{"formula": "Ge–Sb–Se glass (35 at.% Ge, 26 at.% Sb and 39 at.% Se)", "xc": "r2SCAN+rVV10", "remark": "a learned potential made the glass", "ion-clamped dielectric constant": 15.8, "static dielectric constant": 28.5}
{"formula": "amorphous Ge73Si11Zn10Ti6 oxide", "xc": "DFT-r2SCAN", "remark": "a learned potential made the glass", "static dielectric constant": 6.980}
{"formula": "SiLaOx glass (Si:La = 75:25)", "xc": "r2SCAN+rVV10", "remark": "a learned potential made the glass", "density [g/cm^3]": 3.47}
{"formula": "LaO glass (atomic ratio La:O = 40:60)", "case": "oxygen self-interstitial", "xc": "DFT-HSE06", "remark": "this method missed its lab check; a learned potential made the glass", "σ of the vertical level E − E_V over sites, q = +1 → 0 [eV]": 0.38, "σ of the vertical level E − E_V over sites, q = -1 → -2 [eV]": 0.26}